{"compound": "Ta2S3", "space_group": "P21/m, No. 11", "method": "r²SCAN", "ρλ product along the least favorable axis [×10⁻¹⁶ Ω m²]": 76.8}
{"compound": "SnGa2Sr8", "space_group": "C2/m, No. 12", "method": "r²SCAN", "total DOS at the Fermi energy calculated with SOC [per eV per atom]": 0.39}
{"compound": "antiperovskite InCo3N", "method": "r²SCAN", "2p orbital population per N atom (occupied states)": 4.3, "EF-referenced center of mass of the occupied N 2p partial DOS [eV]": -7.02}
{"compound": "GaMoNb3", "space_group": "Imma, No. 74", "method": "r²SCAN", "volume-normalized absorption cross section of a small nanosphere in water (400–700 nm) [μm²/μm³]": 9.6, "volume-normalized absorption cross section of a small nanosphere in water (700–1350 nm) [μm²/μm³]": 3.0}
{"compound": "CuNiCo", "space_group": "P4/nmm, No. 129", "method": "r²SCAN", "logarithmic volume derivative of the magnetic moment": 0.49, "K [GPa]": 199}
{"compound": "Mn2CuO6", "space_group": "P-31m, No. 162", "method": "r2SCAN+U+rVV10", "effective mass of electrons [mₑ]": 2.90}
{"compound": "SnPbTe2", "space_group": "R3m, No. 160", "method": "r2SCAN+rVV10", "average Bader volume per Pb atom [Å^3]": 31.0, "average Bader volume per Sn atom [Å^3]": 25.9, "average Bader volume per Te atom [Å^3]": 39.9}
{"compound": "AlZnY", "space_group": "P-6m2, No. 187", "method": "r²SCAN", "4d orbital population per Y atom (occupied states)": 2.4, "EF-referenced center of mass of the occupied Y 4d partial DOS [eV]": -1.89, "3d orbital population per Zn atom (occupied states)": 9.9, "EF-referenced center of mass of the occupied Zn 3d partial DOS [eV]": -7.35, "3p orbital population per Al atom (occupied states)": 2.7, "EF-referenced center of mass of the occupied Al 3p partial DOS [eV]": -2.20}
{"compound": "CuPtSc", "space_group": "Cmcm, No. 63", "method": "r²SCAN", "mean imaginary part of the interband dielectric function from 800 to 2500 nm": 18}
{"compound": "Mn3RbSb5", "space_group": "P6/mmm, No. 191", "method": "r2SCAN+rVV10", "enthalpy of formation [eV/atom]": -0.22}
{"compound": "Sn3Rh9Y3Si2", "space_group": "P-62m, No. 189", "method": "r²SCAN", "remark": "metallic, and in good metals electrons carry most of the heat", "B/G ratio": 2.14, "vl [km s⁻¹]": 5.40, "sound velocity vT (shear mode) [km s⁻¹]": 2.90, "mean sound velocity vm [km s⁻¹]": 3.23, "Debye temperature TD [K]": 375, "minimum lattice thermal conductivity κ_min [W/m·K]": 0.95}
{"compound": "ZnN4H8Te", "space_group": "P21, No. 4", "method": "r2SCAN+rVV10", "C44 [GPa]": 5.2, "C55 [GPa]": 11.3, "C66 [GPa]": 9.0, "C15 [GPa]": 0.6, "C25 [GPa]": -0.4, "C35 [GPa]": -4.5}
{"compound": "Ga2AgTlCl8", "space_group": "R-3, No. 148", "method": "r2SCAN+rVV10 shifted to the HSE06 gap", "threshold energy for direct absorption of 1 per micrometer [eV]": 5.29, "calculated absorption onset energy minus bandgap [eV]": 0.44, "threshold energy for direct absorption of 10 per micrometer [eV]": 5.73, "optical absorption coefficient for vertical transitions at a wavelength of 589 nm [per μm]": 0.00, "theoretical maximum power conversion efficiency of a 0.5 μm thick solar cell from direct absorption [%]": 0.0}
{"compound": "SrCaTe4", "space_group": "P4/nbm", "method": "r2SCAN+rVV10", "shortest Te–Te distance [Å]": 2.79, "nearest-neighbour Ca–Te distance [Å]": 3.30, "nearest-neighbour Sr–Te distance [Å]": 3.41}
{"compound": "ordered W0.5Mo0.5", "space_group": "Cmmm, No. 65", "method": "r²SCAN", "nearest-neighbour W–Mo distance [Å]": 2.74}
{"compound": "BiAg2YS4", "space_group": "P2/m, No. 10", "method": "r2SCAN shifted to the HSE06 gap", "static refractive index n(0)": 3.11, "ε_inf": 9.65, "index of refraction n for 589 nm light": 3.62, "optical anisotropy Δn in the long-wavelength limit": 0.205, "refractive-index anisotropy at 589 nm": 0.346, "threshold energy for direct absorption of 1 per micrometer [eV]": 2.35}
{"compound": "PtPd2Ca3", "space_group": "Cmmm, No. 65", "method": "r²SCAN", "Drude plasma energy ħΩ_p [eV]": 3.61, "root mean square (RMS) electron velocity on the Fermi surface [×10⁵ m/s]": 6.05, "resistivity–mean free path product (ρλ) [×10⁻¹⁶ Ω m²]": 24.8, "min. plasma freq. [eV]": 3.58, "largest principal plasma frequency [eV]": 3.65, "figure of merit ρλ along the optimal transport axis [×10⁻¹⁶ Ω m²]": 22.6}
{"compound": "BiSn2Rb2As", "space_group": "P3m1, No. 156", "method": "r2SCAN+rVV10", "nearest-neighbour Sn–As distance [Å]": 2.80, "nearest-neighbour Sn–Bi distance [Å]": 2.93, "nearest-neighbour Rb–As distance [Å]": 3.45, "nearest-neighbour Rb–Bi distance [Å]": 3.67}
{"compound": "NbCs2SCl5", "space_group": "I4mm, No. 107", "method": "r2SCAN+rVV10", "mean energy of the filled chlorine 3p states measured from the valence band edge [eV]": -1.81}
{"compound": "delafossite TaCuN2", "space_group": "R-3m, No. 166", "method": "r2SCAN with spin–orbit coupling", "valence-band spin splitting Δv [meV]": 0.00, "linear-in-k valence-band spin-splitting parameter [eV Å]": 0.00, "conduction-band spin splitting [meV]": 0.00, "linear spin-splitting coefficient of the conduction band [eV Å]": 0.00}
{"compound": "Ru2ScBa3O9", "space_group": "P-3m1, No. 164", "method": "r²SCAN", "C11 [GPa]": 299, "C12 [GPa]": 100, "C13 [GPa]": 103, "C33 [GPa]": 293, "C44 [GPa]": 102, "C14 [GPa]": -6.2}
{"compound": "KTaAs2O8", "space_group": "C2/m, No. 12", "method": "r²SCAN", "effective mass of electrons [mₑ]": 1.10}
{"compound": "Ra2LaWO6", "space_group": "R-3m", "method": "HSE06", "calculated minimum direct band gap [eV]": 1.21}
{"compound": "In2Au3Pt", "space_group": "C2/m, No. 12", "method": "r²SCAN", "Bader partial charge averaged over Pt sites [e]": -1.02, "Bader partial charge averaged over Au sites [e]": -0.23, "Bader partial charge averaged over In sites [e]": 0.86}